First-principles data

formula	symmetry	theory	result
S2Ta	Cm, No. 8	OFR2	calculated band gap 0.0 eV
AgAl3Cu	I4mm, No. 107	r2SCAN meta-GGA	volume 15 Å³ per atom